Simulation summary

the aqueous equilibrium [Mg(H2O)6]²⁺ + C6H5O7³⁻ ⇌ [Mg(C6H5O7)(H2O)3]⁻ + 3 H2O, ligand, in any protonation state: citrate
functional: PBE0-D3(BJ)/SMD//B3LYP-D4 with no outer waters
remark: the same calculation in ωB97M-V/SMD missed its lab check; the method's mean absolute error on like measurements is 8.8 log units
log K for binding at 25 °C: 18.3

aqueous ligand substitution [ZrF₅(H₂O)]⁻ + F⁻ → [ZrF₆]²⁻ + H₂O
functional: PBE0-D3(BJ)/SMD//B3LYP-D4 with 12 explicit outer waters
remark: the same calculation in ωB97M-V/SMD missed its lab check; the method's mean absolute error on like measurements is 2.2 log units
log K for binding at 25 °C: 3.5